DFT results

r2SCAN gives Ga$_{2}$AlK$_{3}$Sb$_{3}$H$_{3}$ [Cm] an effective mass of electrons of 0.12 m0. r2SCAN predicts that Fr$_{3}$At$_{2}$IBr$_{3}$Cl$_{3}$ [Cm] has an effective mass of electrons of 0.86 m0. r2SCAN gives BiBa$_{2}$Cs$_{2}$Sb [P-4m2] an effective mass of electrons of 0.24 m0. LDA predicts that Bi4Sb2Se3 [P-3m1] has an effective mass of electrons of 0.07 m0. HSE06 gives Mn$_{2}$SrCl$_{6}$ [P-31m] an effective mass of electrons of 1.43 m0. LMBJ predicts that KMgPCl6 [P312] has an effective mass of electrons of 3.93 m0. LDA predicts that RbCN [Pmmn] has an effective mass of electrons of 1.05 m0. r2SCAN predicts that CaB2S4 [Cccm] has an effective mass of electrons of 0.59 m0. PBEsol gives Cd$_{6}$Se$_{3}$TeS$_{2}$ [P31m] an effective mass of electrons of 0.07 m0. MS1 predicts that Pb$_{3}$S$_{2}$Se [Immm] (remark: doubtful) has an effective mass of electrons of 0.16 m0. PBEsol predicts that Rb$_{2}$SCl$_{4}$IBr [I4mm] has an effective mass of electrons of 0.37 m0. MS-PBEl predicts that SrBi2Sc2O7 [R32] has an effective mass of electrons of 2.00 m0.